Simulation summary

We ran r²SCAN on a (11-20)-oriented surface of rubidium potassium phosphide (RbK5P2) (P3m1, No. 156) (5.7 Å film) and found that its calculated band gap E_g is 0.15 eV.

When a (10-10)-oriented surface of lanthanum nickel aluminum germanide (LaNiAl4Ge2) (R-3m, No. 166) (4.7 Å film) is calculated with GGA-PBEsol, the E_surf is 1.35 J/m².

When a (100)-oriented surface of TiGeO4 (I-4m2, No. 119) (9.3 Å film) is calculated with LDA (remark: doubtful: it includes the strain energy of another functional's geometry), the E_surf is 1.21 J/m².

When lithium lutetium telluride (LiLuTe2) (P-3m1, No. 164) is calculated with HSE, the lattice parameter a is 4.243 Å, the unit-cell parameter c is 7.076 Å, the ρ is 6.579 g/cc, the avg. NN distance r_NN is 3.016 Å and the mean bond length at the Li site for 6-fold coordination is 3.011 Å.

When substitutional Ga on the Pt site (site 7 of 7) in platinum nickel silicide (Pt7NiSi8) (Pm, No. 6) (1 in 14) is calculated with vdW-DF-C09, the density of states within about 0.4 eV of the Fermi energy is 0.310 states/eV per atom.

When neutral interstitial O in indium aluminum oxide (InAlO2) (R-3m, No. 166) (28-atom cell, from the pure elements) is calculated with HSE (remark: doubtful: it includes the strain energy of another functional's geometry), the ΔE_f is 0.06 eV.

We ran mBEEF on the neutral As vacancy in nickel zinc arsenide (NiZnAs) (F-43m, No. 216) (24-atom cell) and found that its density of states within about 0.4 eV of the Fermi energy is 0.425 states/eV per atom.

When a neutral Ag-on-Au antisite defect (next to 1 Ag and 7 In) in Au3Ag2In4 intermetallic (P3m1, No. 156) (36-atom cell, from the pure elements) is calculated with HSE (remark: doubtful: it includes the strain energy of another functional's geometry), the ΔE_f is 0.73 eV.